With r2SCAN meta-GGA, we obtain for substitutional Sn on the Mg site (Sn_Mg) (next to 2 Cu, 2 La and 8 Mg) in Mg₄LaCu in P6̄2m, no. 189 (1 out of 24) a density of electronic states g(E) within roughly 0.4 eV on either side of the Fermi level of 0.536 states/eV per atom. Calculations on substitutional Y on the Sc site (Y_Sc) in ScNi₂Ge₂ in I4/mmm, no. 139 (1 out of 5) with r2SCAN meta-GGA yield a substitution energy E_sub of -0.53 eV. Calculations on PdAu2Ag5 in Pbam with PET-OMat-S (machine-learned potential) yield a GH of 26.91 GPa, a Young's modulus E in the Hill approximation of 74.34 GPa and a Hill-averaged Poisson ratio of 0.381. Calculations on RbNaPb₂Sb₂ in Cm, no. 8 with PET-MAD-S 1.6 (machine-learned potential) yield an incompressibility of 21 GPa.